Calculated properties

compound	space group	case	functional	remark	result
BaTi2O5	C2/m	at 8 GPa	DFT (PBEsol)	-	directionally averaged hole effective mass (harmonic mean) 2.504 m_e
orthorhombic Zn3PbSSe3	Pmm2	uniaxial strain ∥ [010]: +1.5%, transverse dimensions constant	r2SCAN meta-GGA	doubtful	directionally averaged hole effective mass (harmonic mean) 0.747 m_e
monoclinic C7H4Br2Se	P21/m	-	MS-PBEl	doubtful	directionally averaged hole effective mass (harmonic mean) 3.282 m_e
CaGeCl4	C2/m	on the lattice of CaSnCl4	rev-vdW-DF2	-	directionally averaged hole effective mass (harmonic mean) 1.329 m_e
Al4Se4BrClI2	P1	on the lattice of Al4Te4BrClI2	r2SCAN+D3(BJ)	doubtful	directionally averaged hole effective mass (harmonic mean) 1.062 m_e
monoclinic C5H8NO3PTe	P21/c	-	r2SCAN+D3(BJ)	doubtful	directionally averaged hole effective mass (harmonic mean) 5.051 m_e
rhombohedral YSiO	R-3m	-	mBJ	-	directionally averaged hole effective mass (harmonic mean) 1.196 m_e; median energy of optical excitations 4.521 eV
monoclinic Al2SSe2	Cc	-	DFT (PBEsol)	doubtful	directionally averaged hole effective mass (harmonic mean) 0.744 m_e
C7H10O5	P1	-	DFT-LDA	doubtful	directionally averaged hole effective mass (harmonic mean) 6.189 m_e
tetragonal AlInIr2Ti2Mg2	P-4m2	(001) in-plane biaxial strain of -0.5%	MVS	-	directionally averaged hole effective mass (harmonic mean) 0.680 m_e; median energy of optical excitations 2.797 eV
monoclinic C10H10F6ClN2P	C2/m	sheared by +4.5% between the [100] and [010] axes	r2SCAN+D3(BJ)	doubtful	directionally averaged hole effective mass (harmonic mean) 7.305 m_e
LiZrRhSi	F-43m	-	WC	-	directionally averaged hole effective mass (harmonic mean) 0.948 m_e; G_VRH 74.15 GPa; VRH Young's modulus 191.6 GPa; second-order elastic constant C11 218.8 GPa; second-order elastic constant C12 121.0 GPa